{"compound": "4H-SiC(0001) with 1 ML of H atop the surface Si atoms", "system": "band of the antisymmetric N-C stretch of CH3 bonded to N (mixed with the rock of CH3 bonded to N; 2 modes per cell) at the reacting site after the step Si-H* + Hf(NMe2)4 → Si-Hf(NMe2)3* + HNMe2, lateral cell size 1.0 nm²", "method": "PBEsol", "remark": "the product may have lower forms", "intensity-weighted band centre (harmonic) [cm^-1]": 1167}
{"compound": "a free-standing (101) film of 6 cation layers cut from tetragonal (P42/nmc) ZrO2", "system": "indexed on a 3.6 × 3.6 × 5.2 Å cell, bare, doped with 2 In for Zr and 1 O vacancy per 45 Å² cell, dopants in the second cation layer", "method": "r2SCAN+rVV10", "remark": "not checked against measurements", "mean effective coordination number (ECoN) of In": 6.25, "mean indium bond length ⟨d⟩ [Å]": 2.211, "mean net atomic charge of In from Bader analysis [e]": 2.01, "minimum distance between indium atoms [Å]": 3.60, "distance from the O vacancy to the nearest In atom [Å]": 4.09, "bond-vector change averaged over bonds far from the dopants [Å]": 0.03}
{"compound": "adlayer of MeCp on Al-terminated D023-ZrAl3(110)", "system": "simulation cell of 1.47 nm² in the surface plane", "method": "optB88-vdW//rev-vdW-DF2", "remark": "not checked against measurements; lies above a mixture of thinner and denser layers in rev-vdW-DF2", "mean energy of formation per adsorbate from CH4(g) and H2(g) at 3.4 per nm² [eV]": 5.57}
{"compound": "a C dangling bond (backed by three Si) with added H near the interface of SiO2 on the polar faces of 4H-SiC (model 4)", "system": "0.9 Å into the 4H-SiC from interface 2, the C face, (000-1), of 4H-SiC against SiO2", "method": "HSE06", "remark": "one site in one model; a lower structure may be missing; this method missed its lab check", "detachment energy of hydrogen as a free atom, with the charge state staying at 0 [eV]": 4.37, "binding energy relative to an isolated H atom (positive if bound) with the Fermi level at the 4H-SiC valence band maximum [eV]": 4.37, "BE w.r.t. free H atom (positive = bound, midgap EF in 4H-SiC) [eV]": 4.37, "H removal energy referenced to the free atom at EF = Ev + Eg of 4H-SiC (positive if bound) [eV]": 2.94}
{"compound": "Ti(CH3)Cl3 at Al-terminated TiAl(110) (γ phase) precovered by 8.8 Cl per nm²", "system": "simulation cell of 1.37 nm² in the surface plane", "method": "rev-vdW-DF2", "remark": "this method missed its lab check on clean surfaces; the surface itself rearranges; the layer rearranges into a lower form than its reference; an adsorbed state may be short-lived; the search may have missed a lower arrangement of the layer; may include a further rebuilding of the surface; the layer is metastable; it binds differently on the clean surface", "adsorption energy penalty vs. the clean surface (positive = weaker binding) [eV]": 1.93}
{"compound": "formation of CuH(OH)I from CuI and H2O by gas-phase oxidative addition", "method": "transition-state theory with Eckart tunneling on PBE0-D3(BJ)//ωB97X-D3(BJ)", "remark": "the same calculation in ωB97M-V missed its lab check on rates; part of the path wasn't followed, so the barrier may be higher; needs a change of spin, so may be far slower; may be far slower at low pressure; a path in another spin may be far faster", "triplet-channel log₁₀[k∞(100 °C)/(cm³ molecule⁻¹ s⁻¹)]": -49.4, "triplet-channel log₁₀[k∞(200 °C)/(cm³ molecule⁻¹ s⁻¹)]": -41.4, "triplet-channel log₁₀[k∞(300 °C)/(cm³ molecule⁻¹ s⁻¹)]": -36.1, "triplet-channel log₁₀[k∞(400 °C)/(cm³ molecule⁻¹ s⁻¹)]": -32.4}
{"compound": "monoclinic GaAl7N8", "space_group": "Cm", "system": "Au replacing Ga, chemically ordered alloy", "method": "DD-RSH-CAM", "ZPL (h⁺ capture at q = -2) [eV]": 3.13, "lattice relaxation energy for hole capture by the -2 charge state [eV]": 0.55, "mean phonon energy Eph for capture of a hole by the -2 charge state [meV]": 78, "Huang–Rhys factor (lower bound) for hole capture in the -2 charge state": 7.0, "classical barrier height Eb for nonradiative h⁺ capture at q = -2 [eV]": 3.03, "emission peak energy for radiative hole capture in charge state -2 [eV]": 2.58}
{"compound": "c-BN", "system": "Co replacing B, charge +1, spin 1/2, about Cs symmetry, nucleus: N with 4 B at 1.54 to 1.57 Å, 3.97 Å from the atom with the most spin", "method": "HSE06", "principal component of A(¹⁴N) with the smallest absolute value [MHz]": 3.22, "¹⁴N HFC principal value Aii (second largest in magnitude) [MHz]": 3.29, "largest-magnitude principal value of the ¹⁴N hyperfine tensor [MHz]": 5.98, "core spin-polarisation contribution to the ¹⁴N Fermi contact term [MHz]": -0.74}